* K2FeCoSe4 (space group C2), ε_biax = -2.4% in the (001) plane: PBEsol theoretical bandgap energy 0.00 eV